DFT results

formula, space group, method, result
CSiTi₂ MAX phase, -, DFT (PBEsol), atomic volume 12.6 Å³/atom
trigonal AsBa₆Rh₂, P3̄1m, DFT (r2SCAN), formation energy from the elements -0.48 eV atom⁻¹